We ran EAM (force field) on intermetallic CoNiPd [#44] and found that its lowest optical phonon at the zone centre (negative if imaginary) is 139.8 cm⁻¹. When Au2GeSiS4 [#42] is calculated with PET-OMat-S (machine-learned potential), the lowest optical phonon at the zone centre (negative if imaginary) is -30.04 cm⁻¹. We ran GGA-PBEsol on Co2AuSn2 [P3m1] (at 3 GPa) and found that its lowest optical phonon at the zone centre (negative if imaginary) is 95.83 cm⁻¹. When intermetallic VCu3 [#221] (on the lattice of VIr3) is calculated with GGA-PBEsol, the lowest optical phonon at the zone centre (negative if imaginary) is 132.7 cm⁻¹. When calcium magnesium hydride (CaMg2H6) [#123] is calculated with LDA, the lowest optical phonon at the zone centre (negative if imaginary) is 168.0 cm⁻¹, the mean electronic relative permittivity is 4.150, the long-wavelength refractive index (mean over directions) is 2.037 and the birefringence (extraordinary less ordinary index) is -0.164. When Ca2ZnO3 [Immm] is calculated with HSE06, the lowest optical phonon at the zone centre (negative if imaginary) is -164.0 cm⁻¹. We ran PET-OMat-S (machine-learned potential) on CsGaAsH [P3m1] and found that its lowest optical phonon at the zone centre (negative if imaginary) is 58.16 cm⁻¹. In the lab, HfO2 (monoclinic, P21/c) shows a refractive index of 1.88 (film, at 630 nm, sputtered 120 min, 410 nm thick, spectrophotometry). In the lab, HfO2 (phase not stated) shows an electronic permittivity of 4 (from refractive index squared). We ran r²SCAN on baddeleyite-type hafnium(IV) oxide and found that its lowest optical phonon at the zone centre (negative if imaginary) is 113.0 cm⁻¹, its mean electronic relative permittivity is 4.541 and its long-wavelength refractive index (mean over directions) is 2.131. When hafnium selenide (HfSe) [#109] (on the lattice of HfS) is calculated with optB86b-vdW, the lowest optical phonon at the zone centre (negative if imaginary) is 127.3 cm⁻¹. Experiment gives La2S3 (phase not stated) a refractive index of 2.85 (at 589 nm). Experiment gives La2S3 (γ, Th3P4-defect structure, I-43d) an electronic permittivity of 7. We ran r²SCAN+D3(BJ) on dilanthanum trisulfide [#164] and found that its lowest optical phonon at the zone centre (negative if imaginary) is 79.81 cm⁻¹, its mean electronic relative permittivity is 6.293, its long-wavelength refractive index (mean over directions) is 2.509 and its birefringence (extraordinary less ordinary index) is -0.036. When Sn3Se4Te2 [P-3m1] is calculated with rVV10, the lowest optical phonon at the zone centre (negative if imaginary) is 19.73 cm⁻¹. When AuSiP2 [P-4m2] is calculated with LDA, the lowest optical phonon at the zone centre (negative if imaginary) is 97.02 cm⁻¹. We ran Hartree-Fock on NaSbSe2 [R-3m] (+0.75% biaxial strain in the (11-20) plane) and found that its lowest optical phonon at the zone centre (negative if imaginary) is -153.1 cm⁻¹. When In3BN3P [P3m1] (+1% biaxial strain in the (11-20) plane) is calculated with r²SCAN, the lowest optical phonon at the zone centre (negative if imaginary) is 60.19 cm⁻¹. We ran HSE06 on intermetallic CuCd [#62] (on the lattice of PdCd) and found that its lowest optical phonon at the zone centre (negative if imaginary) is 47.29 cm⁻¹. We ran r²SCAN on Sr2YScNi4Zn2 [#21] (on the lattice of Sr2YScPt4Zn2) and found that its lowest optical phonon at the zone centre (negative if imaginary) is 28.34 cm⁻¹. When Hg3NBr3 [#6] (on the lattice of Hg3NI3) is calculated with r²SCAN, the lowest optical phonon at the zone centre (negative if imaginary) is 16.13 cm⁻¹. When Ba2LiO2Br [#166] is calculated with SevenNet-0 (machine-learned potential), the lowest optical phonon at the zone centre (negative if imaginary) is 37.35 cm⁻¹. When cobalt iridium germanide (CoIrGe2) [#31] (-2% uniaxial strain along [010]) is calculated with GGA-PBEsol, the lowest optical phonon at the zone centre (negative if imaginary) is 72.72 cm⁻¹. We ran r²SCAN on VGeAs [#107] (on the lattice of NbGeAs) and found that its lowest optical phonon at the zone centre (negative if imaginary) is 109.5 cm⁻¹. When BaSrZnAl [R3m] is calculated with PET-OMat-S (machine-learned potential), the lowest optical phonon at the zone centre (negative if imaginary) is 49.67 cm⁻¹. We ran HSE06 on Sr5SSe4 [I4/mmm] (at 1 GPa) and found that its lowest optical phonon at the zone centre (negative if imaginary) is 43.92 cm⁻¹. When zinc vanadium telluride (ZnV2Te4) [#12] is calculated with GGA-PBEsol, the lowest optical phonon at the zone centre (negative if imaginary) is 38.94 cm⁻¹. We ran MACE-MPA-0 (machine-learned potential) on intermetallic NiIr3 [#221] and found that its lowest optical phonon at the zone centre (negative if imaginary) is 98.98 cm⁻¹.